Calculated properties

CaLuS2 [R-3m] was studied in GGA-PBEsol, where its atomic volume equals 20.2 Å3/atom. Within r²SCAN, Cd3Hg2S5 [R3m] (-2% uniaxial strain along [0001]) is found to have an atomic volume of 25.5 Å3/atom.